| Crystal | Symmetry | System | Method | Remark | Result |
|---|---|---|---|---|---|
| silicon-I | - | Na-Au pair (Na$_\text{i}$–Au$_\text{Si}$), charge -1, spin 1/2, about C1 symmetry, nucleus: Si with 4 Si at 2.33 to 2.36 Å, 5.94 Å from the atom with the most spin | HSE06 | - | ∫(ρ↑ − ρ↓) dV over the atom's Voronoi cell 0.028 electrons; N$_{s}$↑ − N$_{s}$↓ in the atom's PAW sphere 0.003 electrons; integrated p spin density inside the atomic PAW sphere 0.010 electrons; d-orbital spin population in the atom's PAW sphere 0.001 electrons |
| indium gallium oxide (amorphous, 1 In per 2 Ga) | - | Ga atom (bonded to 4 O; to 5 O without the defect; 3.68 Å from the defect) at interstitial H (charge -1; as H on metal; nearest metals Ga at 1.6 Å, In at 2.5 Å, Ga at 2.7 Å, Ga at 2.8 Å and In at 3.5 Å) | HSE06 on r2SCAN geometries | such values missed their lab check; a learned potential made the glass; usually not the lowest form at this charge; includes a lasting rearrangement of the glass | ⁷¹Ga quadrupole coupling constant (C_Q) 14.0 MHz |
| monoclinic IGZO | P2/m | O-Ga pair (O$_\text{i}$–Ga$_\text{Zn}$), cation-ordered structure, total magnetic moment 1 μB for q = 0 and 0 μB for q = -1 | HISS | one charge is never the lowest (negative U); such values missed their lab check | luminescence band width at 0 K for capture of a hole by the defect with charge -1 0.45 eV |
| the first transition state in the aqueous cleavage of the Si-N bond of Si(NHSiH3)(NH2)2-NHSiH3 (a cluster model of silicon nitride) by F⁻ with NH4⁺ | - | 3 further explicit waters, etchant at 1 mol/L, its parts already together, associative path; at this point: Si-F forms | B3LYP-D4/C-PCM | - | Si–N_LG distance (LG: leaving group) 1.731 Å; magnitude of the imaginary frequency ν‡ 124 1/cm; bond-forming Si–F distance 2.229 Å; ∠(incoming group···central atom–leaving group) 81 degrees |
| the gas-phase dissociative ionization e⁻ + AsMe2(NEtMe) → AsMe2⁺ + NEtMe + 2 e⁻ | - | - | B2GP-PLYP-D3(BJ)//ωB97X-D3(BJ) | not checked against measurements | E$_{th}$ (thermochemical, 0 K) 10.23 eV |
| interstitial oxygen impurity just beneath the (10$\bar{1}$0) face of ruthenium | - | O coverage 4.3 atoms/nm² (3 per cell), most weakly bound atom at its most stable subsurface site within 2.15 Å of the surface, the rest staying adsorbed | rev-vdW-DF2 | - | maximum host displacement Δr$_{max}$ due to all O atoms in the cell 1.09 Å; substrate deformation energy per supercell caused by all its O atoms 2.35 eV |
| monoclinic zirconia | P2$_{1}$/c | C interstitial (C$_\text{i}$), spin state with total moment 1 μB for defect charge -3 and 0 μB for defect charge -4, metastable form of the defect at charge -4 | r2SCAN | one charge is never the lowest (negative U); the same atoms are lower as another defect; such values missed their lab check | energy released on relaxing charge state -3 from the equilibrium geometry of charge state -4 to its own 1.31 eV; Huang–Rhys factor S for relaxation in charge state -3 from the geometry of charge state -4 52; effective vibrational quantum ħΩ at charge -3 along the generalized coordinate Q between charge states -3 and -4 22 meV; energy released on relaxing charge state -4 from the equilibrium geometry of charge state -3 to its own 1.06 eV; Huang–Rhys factor S for relaxation in charge state -4 from the geometry of charge state -3 43; effective vibrational quantum ħΩ at charge -4 along the generalized coordinate Q between charge states -3 and -4 20 meV |
| 4H-silicon carbide | P6$_{3}$mc | F-C pair (F$_\text{C}$–C$_\text{Si}$), at the h site of Si and the k site of C, spin moment 0 μB in charge state +1 and 1 μB in charge state 0 | r2SCAN | may be a broken-symmetry spin state; such energies were too low in their lab check | vertical optical emission energy, conduction band to defect, charge +1 before capture 0.30 eV; Franck-Condon photoionization energy for electron release from charge 0 1.63 eV; vertical emission energy for radiative hole capture at charge state 0 0.98 eV; vertical photoionization energy for hole emission from charge state +1 2.31 eV |
| β-Si$_{3}$N$_{4}$(0001) with 6.0 NH$_{2}$/nm² and 6.0 NH/nm² | - | band of the antisymmetric N-H stretch of NH2 bonded to Si (one mode per cell) at the reacting site after the step N-H* + HfCl4 → N-HfCl3* + HCl, cell area 1.5 nm² | rev-vdW-DF2 | such values missed their lab check in r2SCAN+rVV10; the product may have lower forms | harmonic frequency 3526 1/cm |
| w-aluminum nitride | - | vacancy-Y pair (V$_\text{N}$–Y$_\text{Al}$), Q = -2, S = 1/2, point group ~Cs | r2SCAN on HSE06 geometries | - | combined contribution of all aluminum atoms to the net spin magnetisation 0.49 electrons; combined contribution of all nitrogen atoms to the net spin magnetisation 0.25 electrons; combined contribution of all yttrium atoms to the net spin magnetisation 0.26 electrons |
| pristine Co(0001) | - | O atom (bonded to H and C, and to Co of the surface) of intact adsorbed CF3COOH, 1.19 nm⁻² coverage | r2SCAN+rVV10 | - | interatomic distance between bonded O and H atoms 0.97 Å; interatomic distance between bonded O and C atoms 1.43 Å; bond length between adsorbate O and surface Co 2.18 Å; z coordinate relative to the highest non-hydrogen atom of the slab without adsorbate 2.2 Å |
| reaction Hdmap* → dmap* + H* on Al/Cu-terminated θ-CuAl2(101) | - | Hdmap: 1-dimethylamino-2-propanol, dmap: 1-dimethylamino-2-propoxide | rev-vdW-DF2 | this method missed its lab check | barrier height from the adsorbed reactant to the transition state 0.34 eV; transition-state level on the energy profile, with the gas-phase reactant as zero -1.09 eV |
| interstitial H near the interface of Al2O3 on cation-terminated In0.5Ga0.5As(001) | - | 5.1 Å into the amorphous Al2O3 from interface 1, the upper cation-terminated (001) face of In0.5Ga0.5As against Al2O3, bonded to 1 O at charge +1, bonded to 2 Al at charge -1 | TASK | one site in one model; one charge is only metastable; includes a wider rearrangement of the stack; the same calculation in HSE06 missed its lab check | (+1/-1) charge transition level above the VBM of In$_{0.5}$Ga$_{0.5}$As 2.01 eV |
| additional N atom in a-W$_{36}$Si$_{14}$N$_{50}$ | - | ensemble average over cells, tunneling effects ignored | r2SCAN + harmonic transition-state theory | not checked against measurements; an unconverged hop may be higher; one hop may have a higher saddle; leaves out a cell with no converged saddle; exchange with the host's own atoms wasn't searched, and may be easier; for H in metallic glasses such barriers are mostly above the measured ones; a learned potential made the glass; may be off by several orders of magnitude | log₁₀[D(25 °C)/(m²/s)] -68.2; log₁₀[D(100 °C)/(m²/s)] -55.8; log₁₀[D(400 °C)/(m²/s)] -33.9 |
| indium gallium oxide (amorphous, 2 In per 1 Ga) | - | O atom (neighbours Ga at 2.03 Å (which has 6 O), In at 2.06 Å (6 O), In at 2.14 Å (6 O), In at 2.65 Å (6 O)), quenched sample no. 3, free of defects, convolved with a 1 eV broadening function, energies calibrated on the observed peak of ZnO | r2SCAN with a full core hole | not checked against measurements; a learned potential made the glass | O K-edge absorption intensity at the top of peak 1 of 3 (as a cross section) 0.72 Mb; cross section at the 2nd of 3 maxima in the O K-edge NEXAFS 0.80 Mb; maximum cross-section of the 3rd of 3 peaks in the O K-edge absorption spectrum 1.00 Mb |
| sapphire (alumina) | - | Hf-Hf pair (Hf$_\text{Al}$–Hf$_\text{Al}$), charge 0, spin 1, about Ci symmetry, nucleus: O with 3 Al at 1.83 to 1.98 Å and 1 Hf at 2.08 Å, 2.08 Å from the atom with the most spin, mean of 2 alike | r2SCAN on HSE06 geometries | the ground state is unsure | ∫(ρ↑ − ρ↓) dV over the atom's Voronoi cell 0.041 electrons |
| NO(ads) on Ir(111) at a preadsorbed hfac coverage of 1.9 nm⁻² | - | 1.61 nm² cell, hfac: hexafluoroacetylacetonate | RPBE//rev-vdW-DF2 | the same calculation in rev-vdW-DF2 missed its lab check on clean surfaces | surface binding energy of the adsorbate, E$_{b}$ (negative if bound) -1.34 eV |
| pre-reactive complex in the gas-phase reaction of ScBr$_{3}$ with HN(CH$_{3}$)$_{2}$ forming Sc(N(CH$_{3}$)$_{2}$)Br$_{2}$ and HBr | - | total electron spin 0 | ωB97M-V//ωB97X-D3(BJ) | not checked against measurements | enthalpy relative to the separated reactants at 298 K -178.2 kJ/mol |
| bixbyite indium oxide | - | substitutional Cd on the In site (Cd$_\text{In}$), +1 charge state, total spin 1, In site with 6 bonds to O averaging 2.19 Å, approximate point group C2 | PBEsol on HSE06 geometries | a lower, rearranged state exists | combined contribution of all cadmium atoms to the net spin magnetisation 0.11 electrons; combined contribution of all indium atoms to the net spin magnetisation -0.03 electrons; combined contribution of all oxygen atoms to the net spin magnetisation 1.92 electrons |
| coherent, periodic (110) multilayer of perovskite-phase SrTiO$_{3}$ and SrHfO$_{3}$ | - | layer thicknesses of 3 and 1 cation planes, no external stress, P21 phase, pseudocubic a ≤ b | PBEsol on r2SCAN+rVV10 geometries | not checked against measurements | average BEC of Sr along a 2.49 e; average Born dynamical charge of Sr along b 2.59 e; mean cc component of the Born effective charge tensor of Sr 2.53 e; average BEC of Ti along a 6.64 e; average Born dynamical charge of Ti along b 6.67 e; mean cc component of the Born effective charge tensor of Ti 6.04 e |
| Si$_{42}$C$_{10}$O$_{64}$ model of amorphous silicon oxycarbide containing 9 at.% carbon and no hydrogen | - | reaction Si-O + HBr → Si-Br + H-O of one molecule with one Si-O bond, attack on Si bonded to 3 O and 1 C, cleaving one 1.68 Å bond to O that bridges 2 Si at 125°, site chosen for low TS energy | transition-state theory on r2SCAN+rVV10 | not checked against measurements; the glass is a bond-switching model; no tunnelling or back reaction | log₁₀ A (pre-exponential factor A in s⁻¹, with zero-point correction, 25 °C) 11.4; lg k at 400 °C (rate constant k in s⁻¹, reactant molecule already beside the bond) 6.8; decadic logarithm of the rate in s⁻¹, normalised per bond, with the dissolved molecules in equilibrium with 1 bar of gas at 400 °C 3.8; log₁₀ A (pre-exponential factor A in s⁻¹, with zero-point correction, 400 °C) 11.4; lg k at 900 °C (rate constant k in s⁻¹, reactant molecule already beside the bond) 8.7; decadic logarithm of the rate in s⁻¹, normalised per bond, with the dissolved molecules in equilibrium with 1 bar of gas at 900 °C 4.4 |
| aqueous Si–N cleavage of the Si(NH$_{2}$)$_{2}$F-NHSiH$_{3}$ cluster model of SiN_x with water as the reactant and H$_{3}$PO$_{4}$ as the promoter | - | associative pathway, 3 additional explicit waters, etchant concentration 1 mol/L | ωB97M-V/SMD//B3LYP-D4 | this method missed its lab check; the change with temperature is unreliable; probably overstates the barrier, as another protonated group would leave first; another of the molecules may react from a side branch more easily; ωB97M-V's Si-N barriers are far below those from measured etch rates | Gibbs energy of activation at 80 °C taken as the largest increase from the reactants or any preceding minimum 58.3 kJ/mol; log10 of the reaction rate per bond in 1/s from the Eyring equation at 80 °C with 1 M etchant 4.2; Gibbs energy of activation at 160 °C taken as the largest increase from the reactants or any preceding minimum 58.7 kJ/mol; log10 of the reaction rate per bond in 1/s from the Eyring equation at 160 °C with 1 M etchant 5.9 |
| rutile SnO2 | P42/mnm | interstitial Ni, charge +2, 2 unpaired electrons, no free-carrier scattering, 1e20 defects/cm³ | r2SCAN + T-matrix and Boltzmann transport | this method missed its lab check on dopants that give free carriers; the defect's scattering is probably a little low; leaves out scattering by the defect's spin or reorientation | phonon thermal conductivity normal to the c-axis at room temperature 28.0 W m-1 K-1; κ$_{ph}$(300 K) along c 42.6 W m-1 K-1 |
| cubic AlSc | Pm$\bar{3}$m | Ga diffusing by the vacancy mechanism, occupying the Al lattice site, associated with a missing Al atom | r2SCAN | - | QTAIM charge of Ga in the ground-state configuration -1.70 e; magnetic moment of Ga in the lowest-energy state 0 Bohr magnetons; ground-state relaxation volume -4.7 Å³; d$_{min}$(Ga-Sc) in the lowest-energy configuration 2.84 Å; d$_{min}$(Ga-Al) in the lowest-energy configuration 3.39 Å |
| gaseous AsMe2(SMe) | - | name: (methanethiolato)dimethylarsine | binary-encounter-Bethe (BEB) theory on G0W0 levels//ωB97X-D3(BJ) | this method missed its lab check | maximum total electron-impact ionization cross section 18.4 Å² |
| α-cristobalite SiO2(101) with 4.9 single silanols per nm² | - | band of the Si-O stretch of OH bonded to Si (mixed with the bend of OH bonded to Si; motion of the slab's own bonds; the lower in wavenumber of 2 such; one mode per cell) at the reacting site after the step O-H* + Hf(MeCp)2Me(OMe) → O-Hf(MeCp)2Me* + MeOH, 1.6 nm² cell | PBEsol | not checked against measurements; the product may have lower forms | integrated IR absorption intensity per cell, polarised along the surface normal 63 km/mol |
| zincblende ZnS with 25% Mg cation substitution | - | zero stress, one Zn$_{36}$Mg$_{12}$S$_{48}$ special quasirandom structure (SQS) | r2SCAN | not checked against measurements | a 5.458 Å |
| the reaction Al(CH3)F2* → AlF2* + CH3* on Pt(111) | - | - | harmonic transition-state theory on optB88-vdW//rev-vdW-DF2 | the same calculation in rev-vdW-DF2 missed its lab check on barriers | 300 °C reverse rate constant per site at unit coverages, log10(k/s⁻¹) 8.3; log10 of the reactive sticking coefficient at 300 °C 0.0 |
| amorphous In-Ga-Zn oxide (In:Ga:Zn = 4:1:1) | - | O atom (bonded to 2 In and 1 Ga; to 3 In and 1 Ga without the defect; 2.90 Å from the defect) at an O vacancy holding two H (charge +2; as one H on metal and a hydroxyl; the missing O was bonded to 3 In; nearest metals In at 2.1 Å, In at 2.1 Å, In at 2.2 Å, In at 3.0 Å and In at 3.5 Å) | HSE06 on r2SCAN geometries | such values missed their lab check; a learned potential made the glass; the structure isn't a minimum in HSE06 | ¹⁷O quadrupolar coupling constant C_Q 3.76 MHz |
| bare GaN(10-10) | - | band of the antisymmetric Ga-N stretch of N bonded to three Ga and Hf (mixed with the skeletal bend at Ga bonded to four N; the 3rd highest in wavenumber of 3 such; 3 modes per cell) at the reacting site after the step Hf(NMe2)4 → Hf(NMe2)3* + NMe2*, 1.0 nm² cell | rev-vdW-DF2 | the product may have lower forms | intensity-weighted band centre (harmonic) 479 1/cm |
| the gas-phase reaction HfH(OMe)3 → Hf(OMe)3 + H | - | - | a collision-limit estimate on ωB97M-V//PBE0-D3(BJ) | not checked against measurements | upper-bound log10 k(p→∞) at 200 °C, with k in s⁻¹ -20.1; upper-bound log10 k(p→∞) at 300 °C, with k in s⁻¹ -13.6; upper-bound log10 k(p→∞) at 400 °C, with k in s⁻¹ -9.0 |
| orthorhombic rhodium silicide | Pnma | Mo diffusing interstitially, short axis b, intermediate axis a, long axis c | r2SCAN | - | q$_{Bader}$(Mo) at the transition state 0.42 e; local magnetic moment on Mo in the transition state 0 Bohr magnetons; defect relaxation volume in the saddle-point configuration 21.7 Å³; d$_{min}$(Mo-Si) at the TS 2.34 Å; d$_{min}$(Mo-Rh) at the TS 2.47 Å |